DFT results

Within DFT (r2SCAN), an O atom (bonded to 3 In and 1 Ga; to 3 In without the defect; 3.58 Å from the defect) at an O vacancy (charge 0; the missing O was bonded to 2 In and 1 Zn; nearest metals In at 1.6 Å, In at 1.7 Å, Zn at 2.2 Å, Ga at 3.2 Å and Zn at 3.3 Å) in amorphous InGaZnO4 of low density (5.24 g/cm³) (remark: such values missed their lab check; a learned potential made the glass) is found to have a ¹⁷O C_Q of 1.96 MHz and a ηQ of 0.30.